Computed values

Formula  Symmetry  Method  Remark  Formation energy [eV/atom]
Pb2HfZrO6  Fm-3m, no. 225  AM05  doubtful: it includes the strain energy of another functional's geometry  -2.44
ordered NaCl0.6Br0.4  Immm, no. 71  PBEsol  -  -1.77
MgPbF6  P4/mmm  PBE+D3(BJ)  -  -2.30
cubic CaCoO3  -  PBEsol  -  -1.80
CdGeBr6  R3  r²SCAN+rVV10  doubtful: it includes the strain energy of another functional's geometry  -0.92
YAlGa6N8  C2/m, no. 12  SevenNet-0 (machine-learned potential)  -  -0.40
Al2NP  P-6m2, no. 187  PBE+D3(BJ)  -  0.04
InGaAl3As5  R3m, no. 160  r²SCAN  doubtful: it includes the strain energy of another functional's geometry  -0.52